DFT results

A Si atom (bonded to 3 Si at 2.31 to 2.33 Å; 0.0 Å from the defect's centre; 1.3 Å into the Si from the interface) at a Si dangling bond (backed by three Si, a centre of the Pb family) (charge +1; 1.3 Å into the Si from the interface) in a stack of nitrided SiO2 on Si(110) was studied in HSE06 (remark: one small model of the interface), where its q_IAO(Si) in the ground state equals 0.13 e.